{"compound": "ordered Mo0.75W0.25O3", "space_group": "Cm, monoclinic", "method": "PBEsol", "maximum phonon frequency at Γ (simulation cell) [cm^-1]": 1008}
{"compound": "Sr3Ga2As4", "space_group": "C2/c", "method": "PET-MAD-S 1.6 (machine-learned potential)", "maximum phonon frequency at Γ (simulation cell) [cm^-1]": 240.5}
{"compound": "HfS8Sn2Zr", "space_group": "C2/m, monoclinic", "method": "r²SCAN+D3(BJ)", "maximum phonon frequency at Γ (simulation cell) [cm^-1]": 338.3, "ΔE_mix vs. P2/m ZrSnS4 and P2/m HfSnS4 [meV atom⁻¹]": 0.176}
{"compound": "HgI4InSnTl", "space_group": "Cm, monoclinic", "method": "r²SCAN", "maximum phonon frequency at Γ (simulation cell) [cm^-1]": 105.7, "ΔE_mix vs. C2/m HgTl2SnI4 and C2/m HgIn2SnI4 [meV atom⁻¹]": -0.293}
{"compound": "AuCdGaTe3", "space_group": "P1, triclinic", "method": "PBEsol", "remark": "doubtful: it relaxed to a cell whose proportions differ from the given one's by over 8%", "maximum phonon frequency at Γ (simulation cell) [cm^-1]": 211.8}
{"compound": "FeGa2", "space_group": "Fddd, orthorhombic", "method": "LDA", "maximum phonon frequency at Γ (simulation cell) [cm^-1]": 324.1}
{"compound": "orthorhombic perovskite MgO3Ti", "method": "PBEsol", "maximum phonon frequency at Γ (simulation cell) [cm^-1]": 779.4}
{"compound": "MgLu2SiO6", "space_group": "R-3", "method": "r²SCAN", "maximum phonon frequency at Γ (simulation cell) [cm^-1]": 782.2}
{"compound": "rock-salt BaSe", "method": "r²SCAN", "maximum phonon frequency at Γ (simulation cell) [cm^-1]": 117.9}
{"compound": "BaCuLaS2Te", "space_group": "Cmcm, orthorhombic", "method": "PET-MAD-S 1.6 (machine-learned potential)", "maximum phonon frequency at Γ (simulation cell) [cm^-1]": 269.1}
{"compound": "Hg2PbS2Te2Zn", "space_group": "Pmm2, orthorhombic", "method": "PET-MAD-S 1.6+D3(BJ) (machine-learned potential)", "maximum phonon frequency at Γ (simulation cell) [cm^-1]": 248.9}
{"compound": "Ag3Ti", "space_group": "P63/mmc, hexagonal", "method": "HSE06", "remark": "doubtful", "maximum phonon frequency at Γ (simulation cell) [cm^-1]": 205.1, "mixing enthalpy (reference states: Ti and Ag, both in space group P63/mmc) [meV atom⁻¹]": 150.7}
{"compound": "orthorhombic CuO2Sr", "method": "SevenNet-0 (machine-learned potential)", "maximum phonon frequency at Γ (simulation cell) [cm^-1]": 498.5}
{"compound": "Ag5Ge", "space_group": "Amm2, orthorhombic", "method": "PET-OMat-S (machine-learned potential)", "maximum phonon frequency at Γ (simulation cell) [cm^-1]": 157.2}
{"compound": "Ba2Cu2La2S4SeTe", "space_group": "Amm2, orthorhombic", "method": "HSE06", "maximum phonon frequency at Γ (simulation cell) [cm^-1]": 262.8}
{"compound": "GaInSTe", "space_group": "P3m1, trigonal", "method": "rVV10", "maximum phonon frequency at Γ (simulation cell) [cm^-1]": 240.1}
{"compound": "B5N2SbPAs", "space_group": "Cm", "method": "SevenNet-l3i5 (machine-learned potential)", "remark": "doubtful: it relaxed to a cell whose proportions differ from the given one's by over 8%", "maximum phonon frequency at Γ (simulation cell) [cm^-1]": 836.1}
{"compound": "Cu2Se", "space_group": "Pn-3m, cubic", "method": "HSE06", "maximum phonon frequency at Γ (simulation cell) [cm^-1]": 320.3}
{"compound": "AgLuO", "space_group": "P4/nmm, tetragonal", "method": "PBEsol", "maximum phonon frequency at Γ (simulation cell) [cm^-1]": 627.4}
{"compound": "ordered Sn0.75Ge0.25O2", "space_group": "Immm, orthorhombic", "method": "r²SCAN", "maximum phonon frequency at Γ (simulation cell) [cm^-1]": 800.7, "ΔE_mix vs. P42/mnm GeO2 and P42/mnm SnO2 [meV atom⁻¹]": 35.13}
{"compound": "BaCaO4", "space_group": "Cmmm", "method": "r²SCAN", "maximum phonon frequency at Γ (simulation cell) [cm^-1]": 939.3}
{"compound": "As2IrLiO6", "space_group": "R3, rhombohedral", "method": "r²SCAN", "maximum phonon frequency at Γ (simulation cell) [cm^-1]": 687.5}
{"compound": "O6SnSr2Ti", "space_group": "I4/m, tetragonal", "method": "rigid-ion Morse (force field)", "remark": "doubtful", "maximum phonon frequency at Γ (simulation cell) [cm^-1]": 872.4}
{"compound": "CuLa2LiSi2", "space_group": "Amm2, orthorhombic", "method": "SevenNet-l3i5 (machine-learned potential)", "maximum phonon frequency at Γ (simulation cell) [cm^-1]": 474.6}
{"compound": "AlGaIn2Sb4", "space_group": "Amm2, orthorhombic", "method": "HSE06", "maximum phonon frequency at Γ (simulation cell) [cm^-1]": 307.2, "ΔE_mix vs. Amm2 In3AlSb4 and Amm2 Ga3AlSb4 [meV atom⁻¹]": 6.059}
{"compound": "InSTl", "space_group": "P3m1, trigonal", "method": "PBEsol", "maximum phonon frequency at Γ (simulation cell) [cm^-1]": 212.0, "ΔE_mix vs. P-3m1 In2S and P-3m1 Tl2S [meV atom⁻¹]": -9.040}
{"compound": "zinc-blende BeSe", "method": "PBEsol", "maximum phonon frequency at Γ (simulation cell) [cm^-1]": 610.2}
{"compound": "MnCdTe2", "space_group": "P-4m2", "method": "B1WC", "maximum phonon frequency at Γ (simulation cell) [cm^-1]": 189.8, "largest local magnetic moment (spin contribution) [μ_B]": 4.437}
{"compound": "IO3Rb", "space_group": "R3c, rhombohedral", "method": "r²SCAN", "maximum phonon frequency at Γ (simulation cell) [cm^-1]": 794.4}
{"compound": "Nb5Re", "space_group": "P4/mmm, tetragonal", "method": "MACE-MPA-0 (machine-learned potential)", "maximum phonon frequency at Γ (simulation cell) [cm^-1]": 241.1}
{"compound": "ordered Zr0.25Ti1.75N", "space_group": "Imm2, orthorhombic", "method": "PET-OMat-S (machine-learned potential)", "maximum phonon frequency at Γ (simulation cell) [cm^-1]": 614.8, "ΔE_mix vs. P42/mnm Zr2N and P42/mnm Ti2N [meV atom⁻¹]": 29.63}
{"compound": "HfNbSn", "space_group": "Fmm2, orthorhombic", "method": "MACE-MPA-0 (machine-learned potential)", "maximum phonon frequency at Γ (simulation cell) [cm^-1]": 147.9, "ΔE_mix vs. I4/mmm Nb2Sn and I4/mmm Hf2Sn [meV atom⁻¹]": -24.58}